Calculated properties

Q: What does DFT-HSE06 give for tetragonal Hf$_{2}$Zn (I4/mmm, #139)?
A: The average DOS within approximately ±0.2 eV of the Fermi level is 0.538 states/eV per atom and the average Fermi velocity is 4.933 10⁵ m/s.

Task: estimate the DFT-r2SCAN result for the orthorhombic Ti$_{3}$SiC(001) surface (Pnma, #62) (5.9 Å thick film).
Answer: work function φ 4.1 eV

Task: estimate the DFT-r2SCAN result for the rhombohedral Mg$_{4}$Pt$_{3}$(0001) surface (R$\bar{3}$m, #166) (7.1 Å thick film).
Answer: work function φ 3.2 eV

Task: estimate the DFT-r2SCAN result for the point defect $\mathrm{In_{Si}}$ in monoclinic SiS$_{2}$ (P2$_{1}$/c, #14) (x_In = 25%).
Answer: net spin magnetic moment per cell 1 Bohr magnetons and maximum atom-resolved spin moment 0.339 Bohr magnetons